DFT results

1. SiH₂Cl₂ adsorbate on a Si/Ti-terminated (131) slab of C54-type TiSi₂ (bulk axes a < b < c): r²SCAN+rVV10//rev-vdW-DF2 (remark: the same calculation in rev-vdW-DF2 missed its lab check; some starts fell apart, so it may be short-lived) energy of adsorption (negative = exothermic) -1.66 eV, energy of formation from HCl(g), SiH₄(g) and H₂(g) -3.33 eV
2. Ta(NMe2)5 adsorbed on α-cristobalite SiO2(101) with 2.4 OSiMe3 and 2.4 OH per nm², undissociated, 0.61 molecules/nm²: r²SCAN+rVV10 (remark: one of several forms of this termination) net atoms-in-molecules (Bader) charge on the adsorbate 0.00 e, change in vacuum level on adsorption 0.20 eV
3. tetragonal Mo₂N (dimolybdenum nitride) [I4₁/amd, no. 141], Ag diffusing by the vacancy mechanism, Mo-site species + V_Mo pair, chemical-potential range cut off by elemental precipitation or spontaneous vacancies, stability against other compounds not imposed: PBEsol on r²SCAN geometries (remark: the same calculation in r2SCAN missed its lab check; the host's order may not be its lowest; the perfect host can distort, which makes this less sure; may not be converged with the cell's size; diffusion in real samples may be far faster) activation energy of diffusion with equilibrium vacancies, Mo-rich 3.38 eV, activation energy of diffusion with equilibrium vacancies, N-rich 3.08 eV
4. cristobalite-like germanium diselenide [I-42d, no. 122], Sn_{Se}: r²SCAN+rVV10 with HSE06 band edges E_ZPL (electron capture, initial charge +2) 1.58 eV, relaxation energy for electron capture in charge state +2 0.54 eV, mean energy of the phonons coupled to electron capture by a center of charge +2 16 meV, Huang–Rhys factor (lower bound) for electron capture in the +2 charge state 34.6, classical barrier height Eb for radiationless electron capture at defect charge +2 0.50 eV, luminescence band width at room temperature for capture of an electron by the defect with charge +2 0.40 eV
5. rhombohedral ZnInGaO₄ (indium gallium zinc oxide) [R3m, no. 160], As_{Zn}, ordered host, 1×10²⁰ defects per cm³ in charge state +3, at 300 K, within the RTA, excluding free-carrier scattering: HSE06 (partly with r²SCAN force constants) + T-matrix and Boltzmann transport (remark: the same calculation in r2SCAN missed its lab check on dopants that give free carriers; the defect's scattering is probably a little low; the real, disordered material conducts heat much less well) phonon frequency f_50 at 50% of the accumulated κph 1.3 THz, mean free path below which phonons carry 50% of the heat 310 nm
6. wurtzite aluminum nitride, As_{Al}, Q = +1, S = 1/2, point group ~Cs: PBEsol on HSE06 geometries (remark: this charge is never the stable one) sum of Al atomic spin populations 0.10 electrons, sum of As atomic spin populations 0.21 electrons, sum of N atomic spin populations 0.69 electrons
7. gaseous InMe(OH), name: hydroxo(methyl)indium: CCSD(T)//ωB97X-D3(BJ) (remark: not checked against measurements) ionization energy without geometry relaxation 7.57 eV, adiabatic IP 6.69 eV, electron affinity (vertical) 1.35 eV, AEA 1.71 eV, VDE of the anion 2.04 eV
8. step in which adsorbed CH₃CH(CH)NC(CH₃)NCH(CH₂)CH₃ and adsorbed O react to give adsorbed CH₃CH(CH)NC(CH₃)NCH(CH)CH₃ and adsorbed OH on Co(0001): r²SCAN+rVV10//rev-vdW-DF2 (remark: the same calculation in rev-vdW-DF2 missed its lab check; its magnetic state may differ from rev-vdW-DF2's; the barrier may be far too high, as the path may not begin at the reactant's lowest pose) activation barrier from reactants adsorbed at infinite separation 0.88 eV
9. the gas-phase dissociation WOCl4 → WCl4 + O: B2GP-PLYP-D3(BJ)//ωB97X-D3(BJ) (remark: not checked against measurements) bond cleavage energy at 0 K 6.39 eV
10. unsupported (110) nanosheet comprising 8 cationic layers of m-Hf₀.₅Zr₀.₅O₂ (P21/c), ordered in alternate Hf and Zr planes, both in-plane lattice constants strained by +3%, zero adsorbate coverage: one-shot HSE06 on r²SCAN+rVV10 orbitals and geometries (remark: not checked against measurements; the k-mesh can miss a band edge) χ (bulk CBM, two-surface average) 1.32 eV
11. sinoite (disilicon dinitride oxide), Zn_{Si}, spin-1 center in the 0 charge state, symmetry close to C1: PBEsol on HSE06 geometries sum of N atomic spin populations 1.67 electrons, sum of O atomic spin populations 0.22 electrons, sum of Si atomic spin populations 0.03 electrons, sum of Zn atomic spin populations 0.09 electrons
12. cubic Ta (tantalum) [Im-3m, no. 229], substitutional Ti on the Ta site at the maximum of the generalized stacking fault energy (GSFE) curve for 1/2[1-11] slip on the (110) plane: PBEsol on r²SCAN geometries (remark: not checked against measurements) segregation energy at the site closest to the fault plane (negative = bound) -0.135 eV
13. F_i in a-Ga₂O₃, fluoride site at q = -1, F–Ga bond lengths 1.97, 2.26 and 2.32 Å, EF at the CBM, referenced to ½F₂: HSE06 (relaxed in HSE06) (remark: a learned potential made the glass; not checked against measurements; one site in one model) energy required to form the defect in charge state -1 -3.33 eV
14. added Li atom in a-Si₂N₂O, +1 charge state, average over supercells: HSE06 on r²SCAN geometries (remark: not checked against measurements; a learned potential made the glass; may be too low, as a lower state was found; the guest binds to a flaw of the glass in some cells) migration barrier over 10 Å from the lowest-energy site 1.32 eV
15. Ag self-diffusion in bulk fcc Ag: RPBE (remark: the same calculation in r2SCAN missed its lab check) Ag monovacancy formation energy 0.66 eV, SIA formation energy of Ag 2.56 eV
16. the gas-phase dissociative ionization e⁻ + toluene → CH2Ph + H⁺ + 2 e⁻: ωB97M-V//ωB97X-D3(BJ) thermochemical threshold at 0 K 17.28 eV
17. cubic Ge (germanium) [Fd-3m, no. 227], compressive loading in the [100] direction, uniaxial stress state: r²SCAN ε_trans along [010] at ε_axial = −12% 4.2 %, ε_trans along [010] at ε_axial = −14% 5.1 %, ε_trans along [010] at ε_axial = −16% 6.1 %, ε_trans along [010] at ε_axial = −18% 7.0 %, ε_trans along [010] at ε_axial = −20% 8.1 %, ε_trans along [010] at ε_axial = −22% 9.1 %
18. gas-phase DI process e⁻ + H₃PO₃ → 2e⁻ + HOPHO⁺ + OH, parent molecule: phosphonic acid: ωB97M-V//ωB97X-D3(BJ) (remark: not checked against measurements) thermochemical threshold at 0 K 13.28 eV
19. reaction H₃PO₄ + Si(OH)₃(OB(OH)₂) → P(O)(OH)₂(OB(OH)₂) + Si(OH)₄ in water, undissociated solutes at 1 mol L⁻¹ in pure water, no explicit solvent molecules: DLPNO-CCSD(T)/CBS//B3LYP-D4 plus ωB97M-V/SMD solvation (remark: checked against only a few measurements) free-energy change ΔG from reactants to products at 25 °C 6.7 kJ/mol
20. thermal ALD of Rh on Rh(211) using Rh(acac)3 and HCOOH, doses: 10 Pa for 2 s then 100 Pa for 10 s, with 5 s purges, acac: acetylacetonate: a mean-field microkinetic model on optB88-vdW//rev-vdW-DF2 (worse than guessing on published processes) (remark: this model missed its lab check; every site acts as a step edge in the model; the model has no sink for the precursor's carbon, so any that stays limits growth) minimum ALD-window substrate temperature (50–400 °C scanned) 325 °C
21. pseudomorphic Re/Hf(0001): PBEsol (remark: the same calculation in r2SCAN+rVV10 missed its lab check on wetting) ΔE per atom for adding monolayer 1 from unstrained bulk metal (< 0 for wetting) 1.29 eV, energy cost per atom of growing monolayer 2 from strain-free bulk metal 0.64 eV, energy cost per atom of growing monolayer 3 from strain-free bulk metal 0.74 eV, energy per unit area to cover the bare substrate with one monolayer taken from the bulk metal 2.39 J/m^2, per-atom atomization energy of the first adsorbed monolayer, to free atoms and the bare substrate 7.50 eV, energy per atom to bury the first monolayer beneath the top substrate layer -0.92 eV
22. gas-phase reaction Si(OCH3)3(CH2CH2CH3) + Si(NH2)4 → Si(NH2)(OCH3)2(CH2CH2CH3) + Si(NH2)3(OCH3), second reactant: a molecular model of an amino group; surface modeled: silicon nitride: r²SCAN-D4//ωB97X-D3(BJ) (remark: not checked against measurements) reaction enthalpy ΔHr (298 K) 0.7 kJ/mol
23. H interstitial near the SiO₂–Si(110) interface, bonded to 2 Si (charge +1) or 1 Si (charge -1), 7.7 Å into Si from interface 1: HSE06 (remark: one site in one model; a metastable level; this method missed its lab check; includes rebonding) E − Ev of Si for the vertical -1 → 0 transition 0.33 eV, E_relax after vertical transition (-1 → 0) 0.28 eV, ΔQ (0/-1) 5.2 amu^½ Å
24. monoclinic HfO2 [P21/c], B on Hf's site, with the pure elements as reservoirs: HSE06 (remark: a hybrid suits this metal reservoir poorly; not checked against measurements) formation energy ΔEf with the Fermi level at the center of the bandgap 5.39 eV, energetically most favorable charge state, Fermi level halfway between VBM and CBM -1 e, defect formation energy at the valence band maximum (q = +3) 4.60 eV, defect formation energy at the valence band maximum (q = -1) 8.23 eV